## MnVO2F4 in P31
r²SCAN results
largest spin moment on one atom: 3.700 μB

## LiNbO3-type nickel(II) titanate, +2% biaxial (0001) strain at constant perpendicular cell length
r²SCAN results
largest spin moment on one atom: 1.620 μB
energy relative to the unstrained cell: 10.68 meV/atom
mean in-plane stress, positive in tension: 8.694 GPa
experiment: unstrained NiTiO3 (trigonal, R-3): ordered moment = 2.2 μB (for Ni, 4.2 K)

## B2 HfCo in Pm-3m
PW91 results
remark: not the ground state; doubtful
largest spin moment on one atom: 0.536 μB

## rhombohedral NiHfO₃ in R3c
revPBE results
largest spin moment on one atom: 1.477 μB

## cobalt phosphorus trisulfide, 2D slab
GGA-PBEsol results
largest spin moment on one atom: 0.130 μB

## NaFeO2 in C2/m, +1.5% biaxial strain in the (001) plane
BLYP results
largest spin moment on one atom: 3.853 μB
experiment: unstrained NaFeO2 (β, Pna21): ordered moment = 4.2 μB (for Fe, 290 K)

## orthorhombic Mn₂SnS₄ in Cmmm, +2.4% equibiaxial strain in (001)
r²SCAN results
largest spin moment on one atom: 4.330 μB

## monoclinic Li₄TiCrO₆ in C2
PBE+U results
largest spin moment on one atom: 2.060 μB

## rhombohedral CaB₂MnO₆ in R-3
r²SCAN results
largest spin moment on one atom: 2.940 μB

## monoclinic Cr₃Fe₂PdO₈ in C2/m
r²SCAN results
largest spin moment on one atom: 3.720 μB

## Mn2CrGaO5 in P63/mmc
PBE+U results
largest spin moment on one atom: 4.550 μB

## tetragonal ordered MnSe₀.₂₅Te₀.₇₅ in P4mm
GGA-PBE results
largest spin moment on one atom: 3.549 μB

## CsNiFeF6 in Imma
r²SCAN results
largest spin moment on one atom: 4.260 μB

## Bi2FeAlO6 in R3, +1% biaxial strain in the (0001) plane
GGA-PBEsol results
remark: not the ground state
largest spin moment on one atom: 3.948 μB
energy relative to the unstrained cell: 2.267 meV/atom
mean in-plane stress, positive in tension: 3.371 GPa

## Mg4MnO6 in R-3c
r²SCAN results
largest spin moment on one atom: 2.840 μB

## monoclinic SrFe₂Al₂O₇ in C2/c
PBE+U results
largest spin moment on one atom: 4.220 μB